{"compound": "C1 Ge3 Si2 Sn2", "space_group": "Cmm2, orthorhombic", "method": "PET-OMat-S (machine-learned potential)", "formation energy [eV per atom]": 0.3}